Calculated properties

[DFT-PBEsol] hexagonal Ga2S3 (P61), Bi substituting for S (site 3 of 3), 1 in 18: net spin magnetic moment per cell = 1 μB, highest spin magnetic moment among all atomic sites = 0.262 μB